Calculated properties

Q: What does HSE06 ΔSCF on HSE06+D3(BJ) geometries give for a W atom (bonded to 5 S at 2.37 to 2.42 Å; 2.4 Å from the defect's centre; 3.0 Å into the monolayer WS2 from the other interface) at an S vacancy (charge -1; spin moment 1 μB; 1.5 Å into the monolayer WS2 from the interface) in a stack of amorphous HfO2 film on a monolayer of WS2 (remark: atoms' shifts narrowly missed their lab check; one small model of the interface; the mean of any spin-split line)?
A: The W 4f core-level shift vs. the average line in pristine monolayer WS2 is -0.89 eV.

Task: estimate the HSE06 ΔSCF on r2SCAN geometries result for the complex formed by W replacing Hf and Ba replacing Hf in baddeleyite-type hafnium dioxide (charge 0, atom: W with 7 O at 1.84 to 2.32 Å, part of the defect) (remark: such values missed their lab check, which had only other elements).
Answer: ΔE_B(W 4f) relative to W_Hf (q = +2) -0.75 eV

Q: What does r2SCAN ΔSCF give for a W atom (bonded to 10 W at 2.65 to 3.15 Å and 1 Hf at 3.15 Å; 3.8 Å from the defect's centre; in the electrode's outer plane) at N on O's site (1.5 Å outside the electrode's outer plane) in a stack of monoclinic HfO2(010) between tungsten(110) electrodes (remark: atoms' shifts narrowly missed their lab check; one small model of the interface; atoms move off their sites)?
A: The W 4f core-level shift relative to the same atom in the defect-free structure is -0.51 eV.

Task: estimate the PBEsol ΔSCF on r2SCAN geometries result for the complex formed by Re replacing W and N replacing Se in 2H-tungsten diselenide (2H polytype, at the measured lattice, charge 0, atom: W with 1 N at 2.02 Å and 5 Se at 2.54 to 2.55 Å, 2.0 Å from the defect) (remark: such values missed their lab check, which had only other elements).
Answer: W 4f core-level shift relative to the perfect crystal 0.16 eV